According to r²SCAN, Ni₄Au₂Si₇ [C2/m] has an incompressibility of 167 GPa.
At the r²SCAN level, HfZrCS [P-3m1] shows an incompressibility of 178 GPa.
At the r²SCAN level, Sc₃CBi [Pm3̄m] shows an incompressibility of 100 GPa.
At the r²SCAN level, Ti₄CSb₂P [P3̄m1] shows an incompressibility of 135 GPa.
At the r²SCAN+U level, Mn2VO6 [P42/mnm] shows an incompressibility of 239 GPa.
At the r²SCAN level, Ta7Nb2 [P-3m1] shows an incompressibility of 197 GPa.
At the r²SCAN level, SrAgF₄ [I4/mcm] shows an incompressibility of 67 GPa.
At the r²SCAN+U level, NiScF₅ [C2/c] shows an incompressibility of 109 GPa.
According to r²SCAN, Sr2SiO4 [P21/m] has an incompressibility of 68 GPa.
According to r²SCAN+rVV10, CuSn₂Sb₃ [Cc] has an incompressibility of 52 GPa.
According to r²SCAN, ScZrPdPt [F4̄3m] has an incompressibility of 141 GPa.
At the r²SCAN level, V₃Fe₂Ga₂ [R3̄m] shows an incompressibility of 128 GPa.